{"compound": "tetragonal Sc4LiAg3", "space_group": "P4/mmm, no. 123", "method": "PET-OMAD-S (machine-learned potential)", "c44 [GPa]": 42.79, "Hill-averaged Poisson ratio": 0.312, "aggregate compressional wave velocity V_P [km s⁻¹]": 4.363, "polycrystalline transverse sound velocity [km s⁻¹]": 2.279, "θ_D from the mean sound velocity [K]": 282.1}
{"compound": "hexagonal Zr2NiAsP", "space_group": "P63/mmc, no. 194", "method": "MACE-MPA-0 (machine-learned potential)", "c44 [GPa]": 119.9, "Hill-averaged Poisson ratio": 0.272, "aggregate compressional wave velocity V_P [km s⁻¹]": 6.531, "polycrystalline transverse sound velocity [km s⁻¹]": 3.657, "θ_D from the mean sound velocity [K]": 472.9}
{"compound": "tetragonal Rb2Cd2SbBi", "space_group": "P4mm, no. 99", "system": "in the Rb2Cd2AsBi lattice", "method": "PET-MAD-S 1.6 (machine-learned potential)", "c44 [GPa]": 8.71, "Hill-averaged Poisson ratio": 0.301, "aggregate compressional wave velocity V_P [km s⁻¹]": 2.750, "polycrystalline transverse sound velocity [km s⁻¹]": 1.466, "θ_D from the mean sound velocity [K]": 152.4}
{"compound": "Mn4Co3Ni", "space_group": "P4/mmm", "method": "PET-OMat-S (machine-learned potential)", "c44 [GPa]": 106.8, "Hill-averaged Poisson ratio": 0.281, "aggregate compressional wave velocity V_P [km s⁻¹]": 5.843, "polycrystalline transverse sound velocity [km s⁻¹]": 3.224, "θ_D from the mean sound velocity [K]": 469.6}
{"compound": "rhombohedral LaAlH6", "space_group": "R-3m, no. 166", "method": "PET-OMat-S (machine-learned potential)", "c44 [GPa]": 11.44, "Hill-averaged Poisson ratio": 0.325}
{"compound": "cubic TlYbF3", "space_group": "Pm-3m, no. 221", "method": "DFT (PBEsol)", "c44 [GPa]": 18.68, "median of the optical transition energies [eV]": 7.689, "Hill-averaged Poisson ratio": 0.308, "aggregate compressional wave velocity V_P [km s⁻¹]": 3.592, "polycrystalline transverse sound velocity [km s⁻¹]": 1.892, "θ_D from the mean sound velocity [K]": 248.2}
{"compound": "Ni3Fe", "space_group": "I4/mmm", "observed": "Ni3Fe (phase not stated): Debye temperature 400 K (calorimetric, approximate value, specific heat)", "method": "CHGNet 0.3.0 (machine-learned potential)", "c44 [GPa]": 63.85, "Hill-averaged Poisson ratio": 0.345, "aggregate compressional wave velocity V_P [km s⁻¹]": 4.536, "polycrystalline transverse sound velocity [km s⁻¹]": 2.205, "θ_D from the mean sound velocity [K]": 332.2}
{"compound": "tetragonal Bi2Sb4O8BrCl", "space_group": "I4/mmm, no. 139", "method": "SevenNet-l3i5 (machine-learned potential)", "c44 [GPa]": 9.05, "Hill-averaged Poisson ratio": 0.309, "aggregate compressional wave velocity V_P [km s⁻¹]": 3.492, "polycrystalline transverse sound velocity [km s⁻¹]": 1.836, "θ_D from the mean sound velocity [K]": 237.8}
{"compound": "BiTiO3", "space_group": "P63/mmc", "method": "SevenNet-0 (machine-learned potential)", "c44 [GPa]": 55.99, "Hill-averaged Poisson ratio": 0.409, "aggregate compressional wave velocity V_P [km s⁻¹]": 5.034, "polycrystalline transverse sound velocity [km s⁻¹]": 1.974, "θ_D from the mean sound velocity [K]": 276.1}
{"compound": "hexagonal Ti4ZnSiC2", "space_group": "P-6m2, no. 187", "method": "PET-OMat-S (machine-learned potential)", "c44 [GPa]": 73.48, "Hill-averaged Poisson ratio": 0.238, "aggregate compressional wave velocity V_P [km s⁻¹]": 7.239, "polycrystalline transverse sound velocity [km s⁻¹]": 4.246, "θ_D from the mean sound velocity [K]": 589.7}
{"compound": "tetragonal ordered Ba0.5Ca0.5Te", "space_group": "P4/mmm, no. 123", "method": "PET-OMAD-S (machine-learned potential)", "c44 [GPa]": 12.73, "Hill-averaged Poisson ratio": 0.273, "aggregate compressional wave velocity V_P [km s⁻¹]": 3.621, "polycrystalline transverse sound velocity [km s⁻¹]": 2.024, "θ_D from the mean sound velocity [K]": 200.9}
{"compound": "GaAl3B2N6", "space_group": "P3m1", "method": "PET-OMat-S (machine-learned potential)", "c44 [GPa]": 106.8, "Hill-averaged Poisson ratio": 0.297, "calculated Vickers hardness (empirical relation) [GPa]": 15.33, "aggregate compressional wave velocity V_P [km s⁻¹]": 9.605, "polycrystalline transverse sound velocity [km s⁻¹]": 5.159, "θ_D from the mean sound velocity [K]": 815.6}
{"compound": "tetragonal MgSnBi2", "space_group": "P4/mmm, no. 123", "method": "PET-OMat-S (machine-learned potential)", "c44 [GPa]": 8.84, "Hill-averaged Poisson ratio": 0.398, "aggregate compressional wave velocity V_P [km s⁻¹]": 2.672, "polycrystalline transverse sound velocity [km s⁻¹]": 1.102, "θ_D from the mean sound velocity [K]": 121.4}
{"compound": "tetragonal Y4AlSb5", "space_group": "I4/m, no. 87", "method": "MACE-MPA-0 (machine-learned potential)", "c44 [GPa]": 15.83, "Hill-averaged Poisson ratio": 0.279, "aggregate compressional wave velocity V_P [km s⁻¹]": 3.832, "polycrystalline transverse sound velocity [km s⁻¹]": 2.121, "θ_D from the mean sound velocity [K]": 228.2}
{"compound": "TaW6Mo", "space_group": "P4/mmm", "method": "EAM (force field)", "c44 [GPa]": 142.9, "Hill-averaged Poisson ratio": 0.290, "aggregate compressional wave velocity V_P [km s⁻¹]": 5.150, "polycrystalline transverse sound velocity [km s⁻¹]": 2.799, "θ_D from the mean sound velocity [K]": 368.3}
{"compound": "Ge5SSe3Te", "space_group": "R3m", "method": "SevenNet-l3i5 (machine-learned potential)", "remark": "doubtful: it relaxed to a cell whose proportions differ from the given one's by over 8%", "c44 [GPa]": 10.91, "Hill-averaged Poisson ratio": 0.311, "aggregate compressional wave velocity V_P [km s⁻¹]": 2.970, "polycrystalline transverse sound velocity [km s⁻¹]": 1.555, "θ_D from the mean sound velocity [K]": 178.4}
{"compound": "tetragonal Nb7Ge", "space_group": "I4/mmm, no. 139", "method": "PET-OMat-S (machine-learned potential)", "c44 [GPa]": 28.57, "Hill-averaged Poisson ratio": 0.408, "aggregate compressional wave velocity V_P [km s⁻¹]": 4.865, "polycrystalline transverse sound velocity [km s⁻¹]": 1.920, "θ_D from the mean sound velocity [K]": 247.1}
{"compound": "trigonal TlNiInF6", "space_group": "P312, no. 149", "system": "in the TlNiGaF6 lattice", "method": "DFT (PBEsol)", "c44 [GPa]": 16.85, "largest local magnetic moment (spin contribution) [μ_B]": 1.673, "Hill-averaged Poisson ratio": 0.400, "aggregate compressional wave velocity V_P [km s⁻¹]": 3.467, "polycrystalline transverse sound velocity [km s⁻¹]": 1.417, "θ_D from the mean sound velocity [K]": 190.0}
{"compound": "tetragonal Ba7ScBi2O2", "space_group": "I4/mmm, no. 139", "method": "MACE-MPA-0 (machine-learned potential)", "c44 [GPa]": 9.60, "Hill-averaged Poisson ratio": 0.245, "aggregate compressional wave velocity V_P [km s⁻¹]": 2.582, "polycrystalline transverse sound velocity [km s⁻¹]": 1.500, "θ_D from the mean sound velocity [K]": 146.8}
{"compound": "trigonal WTaCo8Al2", "space_group": "P3m1, no. 156", "method": "EAM (force field)", "c44 [GPa]": 41.53, "Hill-averaged Poisson ratio": 0.343, "aggregate compressional wave velocity V_P [km s⁻¹]": 4.967, "polycrystalline transverse sound velocity [km s⁻¹]": 2.429, "θ_D from the mean sound velocity [K]": 344.0}
{"compound": "hexagonal Cd4IrAuIn2", "space_group": "P-6m2, no. 187", "method": "PET-MAD-S 1.6 (machine-learned potential)", "c44 [GPa]": 19.45, "Hill-averaged Poisson ratio": 0.373, "aggregate compressional wave velocity V_P [km s⁻¹]": 3.385, "polycrystalline transverse sound velocity [km s⁻¹]": 1.525, "θ_D from the mean sound velocity [K]": 186.8}
{"compound": "cubic RhNi7", "space_group": "Fm-3m, no. 225", "method": "DFT (PBEsol)", "c44 [GPa]": 148.5, "largest local magnetic moment (spin contribution) [μ_B]": 0.766, "magnetocrystalline anisotropy energy E_MCA (positive favors an easy axis) [meV per atom]": 0.000, "MAE per unit volume (positive for easy-axis anisotropy) [MJ/m³]": 0.000, "local orbital moment on the most magnetic species [μ_B]": 0.048, "Hill-averaged Poisson ratio": 0.296}
{"compound": "HfNb4C5", "space_group": "R-3m", "method": "SevenNet-l3i5 (machine-learned potential)", "c44 [GPa]": 198.1, "Hill-averaged Poisson ratio": 0.253, "aggregate compressional wave velocity V_P [km s⁻¹]": 7.576, "polycrystalline transverse sound velocity [km s⁻¹]": 4.354, "θ_D from the mean sound velocity [K]": 635.3}
{"compound": "rhombohedral Ti2Ta5", "space_group": "R-3m, no. 166", "method": "EAM (force field)", "c44 [GPa]": 49.24, "Hill-averaged Poisson ratio": 0.336, "aggregate compressional wave velocity V_P [km s⁻¹]": 4.202, "polycrystalline transverse sound velocity [km s⁻¹]": 2.088, "θ_D from the mean sound velocity [K]": 266.7}